DFT results

Pt2ZnCdF12 in P-1, ε_biax = -4.5% in the (001) plane; PBE+rVV10L; hole mass (harmonic mean over directions): 3.219 m_e
TaNbAl10 in P312, +2.25% biaxial strain in the (0001) plane; r2SCAN (remark: doubtful); density of states within about 0.4 eV of the Fermi level: 0.421 states/eV per atom
WSSe in P-6m2, -1.6% biaxial strain in the (0001) plane; PBE+D3(BJ); lattice constant a: 3.161 Å; lattice constant c: 25.07 Å; density: 9.029 g/cm³; mean distance to the nearest neighbour: 2.452 Å; shortest distance from W to its first shell of neighbours: 2.402 Å; longest distance from W to its first shell of neighbours: 2.521 Å
SnZr3Ba4O12 in P4/mmm, +2% biaxial (001) strain at constant perpendicular cell length; MACE-MPA-0 (machine-learned potential); energy relative to the unstrained cell: 12.31 meV/atom; mean in-plane stress, positive in tension: 6.100 GPa